DFT results

CuNiSn2 in P-3m1 was studied in PBEsol, where its volume equals 18 Å³ per atom.
Mn6Co2CN in P4/mmm was studied in revPBE, where its density of states within about 0.2 eV of the Fermi level equals 0.875 states/eV per atom, its spin polarisation near the Fermi level equals -44.54 % and its largest spin moment on one atom equals 2.617 μB.
La5AlO9 in P3m1 was studied in AM05, where its formation energy equals -3.2 eV per atom.
Y2TaNbO8 in C2 was studied in MACE-MPA-0 (machine-learned potential), where its bulk modulus equals 142 GPa.
Ti4In2SiO in P-3m1 was studied in PBEsol, where its volume equals 16 Å³ per atom.
Within rev-vdW-DF2, Lu2MnGeTe5 in P3m1 (lattice parameters set to Sc2MnGeTe5 values) is found to have a largest spin moment on one atom of 4.118 μB.
Within PBEsol0, In3P2As in Imm2 is found to have a calculated smallest direct gap of 1.519 eV.
NbWMo2 in Pm (biaxial ε_∥ = +1%, (001) plane) was studied in PBEsol, where its volume equals 16 Å³ per atom.
Within r2SCAN, Bi2InN3 in P-3m1 (remark: doubtful) is found to have a shear modulus (Hill average) of 60.67 GPa, a Young's modulus (Hill average) of 160.1 GPa, an elastic constant C11 of 229.5 GPa, an elastic constant C12 of 111.2 GPa, an elastic constant C13 of 98.88 GPa and an elastic constant C33 of 254.1 GPa.
Within LDA, In2GaAlO6 in P-6m2 (at 2 GPa) is found to have a calculated band gap of 2.1 eV.
W2TeO9 in Cmmm (applied [100]–[001] shear of +1.5%) was studied in SCAN (remark: doubtful), where its electron effective mass equals 0.26 electron masses.
Mg3CdO4 in Pm-3m (biaxial ε_∥ = -1%, (111) plane) was studied in PBE, where its electron effective mass equals 0.26 electron masses.
L12 Ni3Ge in Pm-3m was studied in revPBE, where its mean Fermi velocity equals 1.579 10⁵ m/s.
Within PBE, InGaAl2O6 in R3 is found to have a formation energy of -2.3 eV per atom.
SnPbO2 in P4mm (biaxially strained by -4.5% in the (001) plane, cell otherwise fixed) was studied in PBE+D3(BJ), where its lowest optical phonon at the zone centre (negative if imaginary) equals 105.3 cm⁻¹.
Si5Ge2Sn3 in R3m (3 GPa) was studied in PBEsol, where its calculated band gap equals 0.0 eV.
Within MACE-MPA-0 (machine-learned potential), beta-tin elemental silicon (uniaxial strain ε = +1.5% along [110]) is found to have a lowest optical phonon at the zone centre (negative if imaginary) of 137.8 cm⁻¹.
Within PBEsol, PtNi3Ti2Si2 in Pm (uniaxial strain ε = -1.2% along [001]) is found to have a density of states within about 0.2 eV of the Fermi level of 0.469 states/eV per atom, an energy relative to the unstrained cell of 0.376 meV/atom and a uniaxial stress, positive in tension of -0.874 GPa.
Within PBEsol, GeHfO4 in P21/m (+3% uniaxial strain along [100], other dimensions held) is found to have an electron effective mass of 0.68 electron masses.
When HfSiO4 (hafnon (zircon structure), I41/amd) is measured, the formation enthalpy is -2050.6 kJ/mol (298 K, drop solution calorimetry). Within r2SCAN, HfSiO4 in P-421m (remark: doubtful: it includes the strain energy of another functional's geometry) is found to have a formation energy of -3.2 eV per atom.
Within PBEsol, AgCrSeTe in R3m (biaxial ε_∥ = +1.5%, (0001) plane) is found to have a calculated band gap of 0.0 eV.
Within PBE, Ge2SiN4 in P2_1/m (biaxially strained by +3% in the (001) plane, cell otherwise fixed) is found to have a calculated band gap of 2.0 eV.
Within rev-vdW-DF2, alpha-SnO in P4/nmm (remark: without LO-TO splitting) is found to have a highest zone-center phonon of 444 cm⁻¹.
Within PBE, SnMoTeO8 in P3m1 is found to have an electron effective mass of 0.48 electron masses.